Simulation summary

Calculations on a surface Ti atom (bonded to 3 N, and to 3 O of the adsorbate; 1.0 Å above the adsorbate-free surface's top heavy atom) beside intact adsorbed O3 on (111) face of TiN with NH filling all positions of the missing next nitrogen layer (coverage 1.08 per nm²) with r2SCAN ΔSCF on r2SCAN+rVV10 geometries (remark: its lab check passed, but had no case like this; an idealized termination; its calibration, in a metal, may not carry over; at best metastable, as a reacted form is lower; a bond of the surface opens) yield a Ti 2p3/2 core-level binding energy relative to EF (calibrated against one experimental peak) of 455.84 eV. With PBEsol ΔSCF on r2SCAN+rVV10 geometries, we obtain for a surface Ti atom (bonded to 4 O, and to 2 F of the adsorbate; 0.8 Å below the adsorbate-free surface's top heavy atom) beside reacted NF3 (split into NO (with O from the slab, with no bond to the surface) and 3 × F (on Ti)) on clean anatase TiO2(101) (coverage 0.86 per nm²) (remark: its lab check passed, but had no case like this; its calibration, in a metal, may not carry over; other products may be lower; less sure for a transition metal in a compound) a Ti 2p3/2 core-level binding energy (CLBE, from the surface's pre-adsorption vacuum level, aligned to one measured peak) of 463.41 eV. Calculations on a Ti atom (bonded to 4 I, and to 2 O of the surface) of intact adsorbed TiI4 on HfO2 (amorphous, 6.7 surface OH per nm²) (coverage 0.84 per nm²) with HSE06 ΔSCF on r2SCAN+rVV10 geometries (remark: its lab check passed, but had no case like this; one small patch, and a learned potential made the glass; its calibration, in a metal, may not carry over; less sure, as electrons probably drifted into a level that the hole pulls down; less sure for a transition metal in a compound) yield a Ti 2p3/2 core-level binding energy (CLBE, from the surface's pre-adsorption vacuum level, aligned to one measured peak) of 461.90 eV. Calculations on a Ti atom (bonded to 4 N, and to As of the surface) of intact adsorbed Ti(NMe2)4 on clean GaAs(110) surface (coverage 0.74 per nm²) with r2SCAN ΔSCF on r2SCAN+rVV10 geometries (remark: its lab check passed, but had no case like this; its calibration, in a metal, may not carry over; less sure, as electrons probably drifted into a level that the hole pulls down; less sure for a transition metal in a compound) yield a Ti 2p3/2 core-level binding energy (CLBE, from the surface's pre-adsorption vacuum level, aligned to one measured peak) of 461.12 eV. Calculations on a Ti atom (bonded to 4 I, and to Co and 3 Si of the surface) of intact adsorbed TiI4 on clean CoSi2(111) with the surface stacking sequence Si/Co/Si (coverage 0.91 per nm²) with RPBE ΔSCF on r2SCAN+rVV10 geometries (remark: its lab check passed, but had no case like this; partly dissociated, with a bond stretched by over 18%; its calibration, in a metal, may not carry over; at best metastable, as a reacted form is lower; less sure for a transition metal in a compound) yield a Ti 2p3/2 core-level binding energy relative to EF (calibrated against one experimental peak) of 454.77 eV.